DFT results

## As₇BiS₁₂ in Pm, +1.6% biaxial strain parallel to (010)
r2SCAN+D3(BJ) results
volume: 23.0 A^3/atom